Computed values

Within HSE06 hybrid DFT, a near-interface V_O at the 4H-SiC(11̄00)/SiO₂ interface (4.6 Å deep in the a-SiO₂ layer measured from interface 2, bonded to 2 Si) (remark: one site in one model; this method missed its lab check) is found to have an ε(+1/0) − E_VBM, 4H-SiC of 2.12 eV, a +1/0 transition level below the CBM of 4H-SiC of 1.01 eV, a trap energy ET − EV for the +1/0 transition, with respect to the a-SiO₂ valence band of 4.49 eV and a (+1/0) charge transition level below the CBM of amorphous SiO₂ of 2.98 eV.